Calculated properties

Task: estimate the r2SCAN meta-GGA result for h-Al2Ti (-2% biaxial strain in the (100) plane) (remark: without LO-TO splitting).
Answer: top optical phonon 384 cm-1

Task: estimate the BEEF-vdW result for gallium niobate in F-43m, No. 216 (remark: without LO-TO splitting).
Answer: top optical phonon 989 cm-1